DFT results

Within OFR2, Ta_Zr in ZrTiSn (No. 129) (1 of 8 replaced) (remark: doubtful: it includes the strain energy of another functional's geometry) is found to have a substitution energy E_sub of 1.47 eV. BaIrNiAs2 (I-4m2) was studied in r²SCAN, where its a equals 4.053 Å, its c equals 12.74 Å, its calculated density equals 8.538 g/cc, its average distance from each atom to its closest neighbor equals 2.614 Å and its minimum interatomic distance equals 2.410 Å. Within rev-vdW-DF2, 2H-TaS2 (No. 194) (remark: doubtful: the average over energy may be far from the value at the Fermi level itself, and can even change the other way) is found to have a DOS within ~0.2 eV of EF of 0.792 states/eV per atom. Within rMS-RPBEl, the (001) facet of TaSn (No. 198) (5.4-Å-thick slab) is found to have a DOS within ~0.2 eV of EF of 0.668 states/eV per atom.